First-principles data

[r2SCAN+rVV10] rhombohedral ordered W0.5Mo0.5S2 (R3m): atomic volume = 18.1 Å³ per atom
[HISS] Au2CuVTe4 (P-42m) (remark: doubtful: the k-points may have missed a band edge, or a crossing of bands): calculated E_gap = 0.96 eV